Computed values

| Crystal | System | Method | Remark | Reverse activation barrier from the separately adsorbed products [eV] |
|---|---|---|---|---|
| the reaction SiN(CH3)2* → N(CH3)2* + Si* on Ru/Si-terminated CsCl-type RuSi(110) precovered with 14.4 Si per nm² | 0.97 nm² cell | r2SCAN+rVV10//rev-vdW-DF2 | the same calculation in rev-vdW-DF2 missed its lab check on clean surfaces' barriers; the surface itself rearranges; an adsorbed state may be short-lived | 0.78 |